Ba3SrTa2O9 in P-3m1 was studied in PBEsol, where its electron effective mass m* equals 0.73 m_e.

Within PBE, ordered InAl0.5Ga0.5S3 in R3 is found to have a hole effective mass (harmonic mean over directions) of 0.675 m_e.

Within LDA, MnFePdNi in Pmmm is found to have an average DOS within approximately ±0.2 eV of the Fermi level of 1.179 states/eV per atom, an average band velocity magnitude at E_F of 2.664 10⁵ m/s, a spin polarisation near the Fermi level of -41.16 % and a highest spin moment of any atom of 3.256 μ_B.

Within PBEsol, RuNiGe2 in P21/m (-2.4% biaxial strain in the (001) plane) is found to have a theoretical bandgap of 0.00 eV.